{"formula": "2nd TS of Al-P scission in AlP wet etching (etchant HCl, water solvent, cluster model Al(OH)2(H2O)-PH2)", "case": "3 further explicit waters, etchant at 1 mol/L, its parts already together, a path on which the metal first binds the new group; at this point: H transfer", "xc": "B3LYP-D4/C-PCM", "Al-P distance (bond to the leaving group) [Å]": 2.390, "magnitude of the imaginary frequency [cm-1]": 1156}